Simulation summary

| formula | symmetry | case | functional | near-Fermi-level density of states (DOS, window half-width ≈ 0.2 eV) [states/eV per atom] |
|---|---|---|---|---|
| Au2 Y3 | P4/mbm | (100) face, 4.0 Å slab | PW91 | 1.129 |
| C1 N1 Zr2 | P4/mmm | (110) face, 7.0 Å slab | WC | 0.284 |